First-principles data

Compound & Space group & Method & Result \\
\hline
Zr2Ti2In & I4/mmm & DFT (r2SCAN) & ⟨V$_{Bader}$⟩(Zr) 20.9 Å^3; ⟨V$_{Bader}$⟩(Ti) 17.3 Å^3; ⟨V$_{Bader}$⟩(In) 25.8 Å^3 \\
Cs4AgBr3 & Cmmm & r²SCAN+rVV10 & ⟨V$_{Bader}$⟩(Cs) 42.1 Å^3; ⟨V$_{Bader}$⟩(Ag) 54.6 Å^3; ⟨V$_{Bader}$⟩(Br) 49.3 Å^3 \\
KMn$_{2}$InBr$_{6}$ & C2/c & r²SCAN+U+rVV10 & ⟨V$_{Bader}$⟩(K) 21.4 Å^3; ⟨V$_{Bader}$⟩(Mn) 15.4 Å^3; ⟨V$_{Bader}$⟩(In) 29.7 Å^3; ⟨V$_{Bader}$⟩(Br) 40.8 Å^3 \\
ScV$_{4}$Mn$_{5}$ & P4/mmm & DFT (r2SCAN) & ⟨V$_{Bader}$⟩(Sc) 12.8 Å^3; ⟨V$_{Bader}$⟩(V) 12.2 Å^3; ⟨V$_{Bader}$⟩(Mn) 16.9 Å^3 \\
Ca$_{2}$NiSn$_{3}$ & Fmmm & DFT (r2SCAN) & ⟨V$_{Bader}$⟩(Ca) 15.6 Å^3; ⟨V$_{Bader}$⟩(Ni) 22.3 Å^3; ⟨V$_{Bader}$⟩(Sn) 34.8 Å^3 \\
Ta2MnRu3 & P4/mmm & DFT (r2SCAN) & ⟨V$_{Bader}$⟩(Ta) 12.9 Å^3; ⟨V$_{Bader}$⟩(Mn) 11.3 Å^3; ⟨V$_{Bader}$⟩(Ru) 18.2 Å^3 \\
YPdCu & C2/m & DFT (r2SCAN) & ⟨V$_{Bader}$⟩(Y) 15.5 Å^3; ⟨V$_{Bader}$⟩(Pd) 23.3 Å^3; ⟨V$_{Bader}$⟩(Cu) 17.1 Å^3 \\
Co$_{2}$Ni$_{9}$Ir & P4/mmm & DFT (r2SCAN) & ⟨V$_{Bader}$⟩(Co) 10.4 Å^3; ⟨V$_{Bader}$⟩(Ni) 10.5 Å^3; ⟨V$_{Bader}$⟩(Ir) 16.1 Å^3 \\
TiCrPd$_{14}$ & P4/mmm & DFT (r2SCAN) & ⟨V$_{Bader}$⟩(Ti) 9.3 Å^3; ⟨V$_{Bader}$⟩(Cr) 10.4 Å^3; ⟨V$_{Bader}$⟩(Pd) 15.5 Å^3 \\
Hf$_{2}$Zr$_{2}$N$_{3}$ & C2/m & DFT (r2SCAN) & ⟨V$_{Bader}$⟩(Hf) 15.8 Å^3; ⟨V$_{Bader}$⟩(Zr) 13.3 Å^3; ⟨V$_{Bader}$⟩(N) 12.2 Å^3 \\
C7H4N2O2S2 & P21/c & r²SCAN+rVV10 & ⟨V$_{Bader}$⟩(C) 9.7 Å^3; ⟨V$_{Bader}$⟩(H) 5.1 Å^3; ⟨V$_{Bader}$⟩(O) 16.9 Å^3; ⟨V$_{Bader}$⟩(N) 10.3 Å^3; ⟨V$_{Bader}$⟩(S) 26.8 Å^3 \\
SrRh$_{2}$SnBi & P4/nmm & DFT (r2SCAN) & ⟨V$_{Bader}$⟩(Sr) 19.1 Å^3; ⟨V$_{Bader}$⟩(Rh) 23.4 Å^3; ⟨V$_{Bader}$⟩(Sn) 22.1 Å^3; ⟨V$_{Bader}$⟩(Bi) 26.7 Å^3 \\